DFT results

At the r2SCAN level, monoclinic GdMoO4F (P21/c) (at T = 300 K) shows a frequency below which heat is carried in 100 nm grains (50%) of 53 cm-1 and a frequency below which heat is carried in 100 nm grains (90%) of 410 cm-1.
At the r2SCAN+U level, perovskite dysprosium orthoferrite (at T = 300 K) shows a frequency below which heat is carried in 100 nm grains (50%) of 76 cm-1 and a frequency below which heat is carried in 100 nm grains (90%) of 294 cm-1.
According to r2SCAN+rVV10, BiTeI (P3m1) (at 300 K) has a frequency below which heat is carried in 100 nm grains (50%) of 36 cm-1 and a frequency below which heat is carried in 100 nm grains (90%) of 111 cm-1.
According to r2SCAN, monoclinic SrCu2GeS4 (C2) (at T = 300 K) has a frequency below which heat is carried in 100 nm grains (50%) of 40 cm-1 and a frequency below which heat is carried in 100 nm grains (90%) of 117 cm-1.
At the r2SCAN level, monoclinic Na2PdO3 (C2/m) (at T = 600 K) shows a frequency below which heat is carried in 100 nm grains (50%) of 104 cm-1 and a frequency below which heat is carried in 100 nm grains (90%) of 247 cm-1.
At the r2SCAN+U level, monoclinic Rb4Fe2O5 (C2/c) (at T = 300 K) shows a frequency below which heat is carried in 100 nm grains (50%) of 40 cm-1 and a frequency below which heat is carried in 100 nm grains (90%) of 323 cm-1.
According to r2SCAN+U, Cu2CoSiO5 (C2/m) (at 300 K) has a frequency below which heat is carried in 100 nm grains (50%) of 66 cm-1 and a frequency below which heat is carried in 100 nm grains (90%) of 252 cm-1.
According to r2SCAN, cubic Cs2NaAgF6 (Fm-3m) (at T = 300 K) has a frequency below which heat is carried in 100 nm grains (50%) of 42 cm-1 and a frequency below which heat is carried in 100 nm grains (90%) of 98 cm-1.
At the r2SCAN level, cubic IrPTe (P213) (at T = 600 K) shows a frequency below which heat is carried in 100 nm grains (50%) of 91 cm-1 and a frequency below which heat is carried in 100 nm grains (90%) of 131 cm-1.
At the r2SCAN level, monoclinic Sr2PdHfO6 (P21/c) (at T = 600 K) shows a frequency below which heat is carried in 100 nm grains (50%) of 77 cm-1 and a frequency below which heat is carried in 100 nm grains (90%) of 398 cm-1.
At the r2SCAN level, hexagonal Gd2OSeF2 (P63/m) (at T = 300 K) shows a frequency below which heat is carried in 100 nm grains (50%) of 66 cm-1 and a frequency below which heat is carried in 100 nm grains (90%) of 143 cm-1.
At the r2SCAN+rVV10 level, AuS (C2/m) (at 600 K) shows a frequency below which heat is carried in 100 nm grains (50%) of 93 cm-1 and a frequency below which heat is carried in 100 nm grains (90%) of 140 cm-1.